Computed values

## rutile GeO2 (P42/mnm) with Hf on 2.08% of the Ge sites (7.5×10²⁰ cm⁻³), periodic array of neutral dopants, at the undoped r2SCAN lattice, no spin-orbit coupling
LAK on r2SCAN geometries results
remark: not checked against measurements
mean energy of the lowest Hf d level in the conduction band (above the valence band edge): 5.10 eV
bottom of the lowest Hf d level in the conduction band (above the valence band edge): 4.99 eV
top of the lowest Hf d level in the conduction band (above the valence band edge): 5.32 eV
filling of the lowest Hf d level in the conduction band: 0.0 %
share on Hf of the lowest Hf d level in the conduction band: 52 %